First-principles data

Task: estimate the r2SCAN result for tetragonal Al2 Nb1 Ni8 Rh1 (space group P4/mmm).
Answer: Nb local moment -0.06 μB and Rh local moment 0.05 μB

Task: estimate the r2SCAN result for orthorhombic Mo1 Ru3 V4 (space group Pmmm).
Answer: Mo local moment -0.23 μB

Task: estimate the r2SCAN result for monoclinic B3 Cd4 O10 Yb1 (space group Cm).
Answer: Yb local moment 0.93 μB

Task: estimate the r2SCAN result for cubic Co1 Eu1 H6 La1 (space group F-43m).
Answer: La local moment 0.12 μB, Eu local moment 6.73 μB and Co local moment 1.29 μB

Q: What does r2SCAN+rVV10 give for rhombohedral I6 K1 Na2 Np1 (space group R3)?
A: The Np local moment is 3.86 μB.

Q: What does r2SCAN+U give for orthorhombic Eu1 Fe1 K1 O3 (space group Cmcm)?
A: The Eu local moment is 6.41 μB and the Fe local moment is -3.51 μB.

Q: What does r2SCAN give for monoclinic Ni2 Rh6 Zn1 (space group C2/c)?
A: The Ni local moment is 0.95 μB.

Q: What does r2SCAN give for TiPtZn (space group P-62m)?
A: The Ti local moment is 0.41 μB.